rev-vdW-DF2 predicts that Ti$_{2}$VMoN$_{4}$ [P-6m2, hexagonal] (remark: doubtful: it includes the strain energy of another functional's geometry) has a formation energy from the elements of -1.38 eV per atom.
DFT (PBEsol) predicts that Ca$_{4}$ZnO$_{5}$ [I4, tetragonal] (+1.8% shear strain between [001] and [110]) has a lowest optical phonon frequency at Γ (imaginary shown as negative) of 101.4 cm⁻¹.
DFT (PBEsol) predicts that InAlAsP [Pmmn, orthorhombic] has a crystal density of 5.306 g/cm3, an average nearest-neighbor distance of 2.567 Å, a cell length a of 3.734 Å, a unit-cell edge length b of 5.388 Å, a unit cell dimension c of 7.706 Å and an average of the 7 shortest interatomic distances from the P site of 2.759 Å.
DFT (LDA) gives Mg$_{2}$CdZn$_{3}$S$_{6}$ [P3m1, trigonal] a calculated electronic band gap of 0.51 eV.